According to LAK + Boltzmann transport with a constant mean free path, alpha-BaAl2Ge2 (r²SCAN meta-GGA geometry, axes labelled c, a, b from longest to shortest) (remark: the same calculation in r2SCAN missed its lab check; its Fermi surface is small, so slight doping could change this greatly; the mean Hall coefficient's sign depends on the scattering that is assumed; so anisotropic that a polycrystal's value can lie far from the mean) has an ordinary RH at 295 K (H ∥ a, low-field limit, negative if electron-like) of 309 ×10⁻¹⁰ m³/C, an initial slope dρ_H/dB of the ordinary Hall resistivity for B ∥ b at 295 K (negative if electron-like) of 54.8 ×10⁻¹⁰ m³/C, a low-field ordinary Hall coefficient RH at 295 K for B ∥ c of -218 ×10⁻¹⁰ m³/C and an ordinary Hall effect (OHE) coefficient averaged over orientations at 295 K (weak field, negative for electrons) of 48.7 ×10⁻¹⁰ m³/C.